Task: estimate the PBEsol result for the W-Co-Pt-Ni compound W$_{2}$CoPtNi$_{2}$ [No. 99].
Answer: net moment 0.19 μB/atom

Task: estimate the r2SCAN result for Sr3MnBi2O9 [P-3m1].
Answer: net moment 0.22 μB/atom

Q: What does rev-vdW-DF2 give for Fe$_{2}$AsI [No. 160] (remark: doubtful: the run may have ended in a false, metastable or unconverged electronic or spin state)?
A: The net moment is 1.11 μB/atom.

Q: What does HSE06 give for the barium chromium oxide Ba$_{3}$Cr$_{2}$O$_{8}$ [No. 166] ((10$\bar{1}$0)-plane biaxial strain: +1.5%)?
A: The net moment is 0.15 μB/atom.

Task: estimate the PBEsol result for U3O8 [Cmcm].
Answer: net moment 0.18 μB/atom

Q: What does r2SCAN give for the Fe-Pt-Co-Ni compound Fe$_{4}$Pt$_{6}$CoNi [No. 123] (pressurized to 4 GPa)?
A: The net moment is 1.48 μB/atom.

Task: estimate the r2SCAN result for the barium iron tin oxide Ba$_{3}$FeSn$_{2}$O$_{9}$ [No. 164] (ε = +1.6% along [11$\bar{2}$0], all other strain components zero).
Answer: net moment 0.27 μB/atom

Q: What does r2SCAN give for TiMnSe4 [C2/m]?
A: The net moment is 0.51 μB/atom.

Q: What does OFR2 give for rutile VO$_{2}$ (ε = +2.4% along [110], all other strain components zero)?
A: The net moment is 0.33 μB/atom.

Task: estimate the LDA result for the yttrium manganese carbide YMnC$_{2}$ [No. 63] (+−+− spin arrangement).
Answer: net moment 0.00 μB/atom

Q: What does TASK give for C$_{6}$H$_{6}$Cl$_{6}$FeO$_{9}$Ru$_{2}$ [No. 2] (pressurized to 0.5 GPa)?
A: The net moment is 0.13 μB/atom.

Q: What does HSE06 give for MnS$_{6}$F$_{2}$ [No. 12] ((010) in-plane biaxial strain of -3.6%, no out-of-plane cell relaxation)?
A: The net moment is 0.56 μB/atom.

Q: What does PBEsol give for the titanium chromium nitride Ti$_{4}$CrN$_{4}$ [No. 87] ((001)-plane biaxial strain: +1.2%)?
A: The net moment is 0.04 μB/atom.

Q: What does r2SCAN+rVV10 give for HfTi2CrC4 [C2/m]?
A: The net moment is 0.23 μB/atom.

Q: What does r2SCAN+rVV10 give for the Co-Ni-Cu-Ru compound Co$_{2}$Ni$_{2}$CuRu$_{2}$ [No. 6]?
A: The net moment is 0.95 μB/atom.

Q: What does PBEsol give for Mn$_{6}$Te$_{5}$S [No. 155] (remark: not the ground state)?
A: The net moment is 1.79 μB/atom.

Q: What does PBEsol give for the Ta-Mn-Pd compound Ta$_{2}$MnPd$_{9}$ [No. 139] (ε = +2.4% along [100], all other strain components zero) (remark: not the ground state)?
A: The net moment is 0.41 μB/atom.

Task: estimate the PBEsol result for the Fe-Ti-Ga compound FeTi$_{2}$Ga$_{2}$ [No. 127] ((001)-plane biaxial strain: -3%).
Answer: net moment 0.18 μB/atom

Task: estimate the rev-vdW-DF2 result for ScPt2Ni [I4/mmm].
Answer: net moment 0.13 μB/atom

Task: estimate the rev-vdW-DF2 result for eriochalcite (H$_{4}$CuO$_{2}$Cl$_{2}$).
Answer: net moment 0.11 μB/atom

Q: What does r2SCAN+D3(BJ) give for Nb2 Re1 S4 Se2 [P3m1] (remark: doubtful: a missing or small moment may come from starting with too little spin, or none)?
A: The net moment is 0.07 μB/atom.

Q: What does r2SCAN give for MnGe$_{2}$SeTe$_{2}$ [No. 71] (remark: not the ground state)?
A: The net moment is 0.83 μB/atom.

Task: estimate the r2SCAN result for cubic Mn3Ga [Fm-3m] (+1% biaxial strain in the (111) plane).
Answer: net moment 0.95 μB/atom
In the lab, Mn3Ga (cubic D0_3, Fm-3m) shows a saturation moment per atom of 0.133 μB (film, 300 K, on V-buffered MgO, possible atomic disorder).

Task: estimate the r2SCAN+D3(BJ) result for C$_{10}$H$_{2}$CuF$_{12}$O$_{4}$ [No. 2].
Answer: net moment 0.03 μB/atom